DFT results

formula	symmetry	theory	superconducting energy gap in the absence of 4f moments [meV]	spread in the superconducting gap Δ (no 4f moments) [%]	superconducting penetration depth λL (4f moments omitted) [nm]	superconducting coherence length without 4f magnetic moments [nm]	phonon-enhanced Sommerfeld coefficient [mJ/(K² mol of formula units)]	density of states at the Fermi level for both spins [per eV per atom]
NdNiSn	Pnma	r2SCAN	0.17	29	86	230	8.9	0.82